[a collision-limit estimate on ωB97M(2)//PBE0-D3(BJ) with Lindemann falloff] gas-phase reaction Ti(N(CH3)2)2Cl2 → Ti(CH3NCH2)(N(CH3)2)Cl2 + H (remark: not checked against measurements): decadic logarithm of the maximum rate coefficient in s⁻¹ at 300 °C in 100 Pa of N₂ = -14.6
[rev-vdW-DF2] conversion of the ring species cyclo[CCH(O)CHCHCH]* to cyclo[CCCH(O)CHCH]* with release of H* onto Ru(10-15): d(C–H) at the transition state for the bond being cleaved = 1.60 Å, rigid-slab imaginary frequency at the first-order saddle point, given as a positive number = 839 cm^-1, net QTAIM charge on the adsorbate in the transition state = -1.22 e, ZPE difference between transition state and initial state = -0.16 eV
[transition-state theory on PBE0-D3(BJ)] gas-phase reaction Ta(OMe)5 → TaH(OMe)4 + HCHO (remark: not checked against measurements; the saddle lies below the separated products): decadic logarithm of k∞ in s⁻¹ at a temperature of 200 °C = -9.8, decadic logarithm of k∞ in s⁻¹ at a temperature of 300 °C = -5.7, decadic logarithm of k∞ in s⁻¹ at a temperature of 400 °C = -2.9
[HSE06 on r2SCAN geometries] a-InGaZnO (In:Ga:Zn = 10:1:1), In atom (bonded to 5 O at 2.08 to 2.20 Å), melt-quench model no. 3, without defects (remark: such values missed their lab check, which had only other elements; a learned potential made the glass): quadrupole coupling constant C_Q of ¹¹⁵In = 306 MHz